Calculated properties

Q: What does PET-MAD-S 1.6 (machine-learned potential) give for tetragonal Sr2Pd4As3Bi [P-4m2]?
A: The Hill shear modulus is 26.82 GPa, the Hill Young's modulus E_H is 72.93 GPa, the C11 is 122.4 GPa, the C12 is 54.82 GPa, the C13 is 76.99 GPa and the C33 is 120.9 GPa.

Q: What does EAM (force field) give for tetragonal NiCo3 [P4/nmm]?
A: The Hill shear modulus is 66.98 GPa, the Hill Young's modulus E_H is 178.6 GPa, the C11 is 297.2 GPa, the C12 is 83.03 GPa, the C13 is 155.2 GPa and the C33 is 221.8 GPa.